We ran r²SCAN on Mg2Zr3TaN6 (C2/m) and found that its Zr 4d orbital occupancy per atom is 2.4, its occupied Zr 4d band center relative to the Fermi level is -4.45 eV, its Ta 5d orbital occupancy per atom is 3.0, its occupied Ta 5d band center relative to the Fermi level is -4.65 eV, its N 2p orbital occupancy per atom is 4.4 and its occupied N 2p band center relative to the Fermi level is -4.83 eV.
When C12H16N6O6 (P21/c) is calculated with r2SCAN+rVV10 shifted to the HSE06 gap, the calculated absorption onset relative to the band gap is 0.22 eV, the direct absorption edge (α = 10 μm⁻¹) is 3.30 eV, the α_dir(589 nm) is 0.00 per μm and the ideal solar conversion efficiency of a 0.5 micron thick PV cell without phonon-assisted absorption is 2.3 %.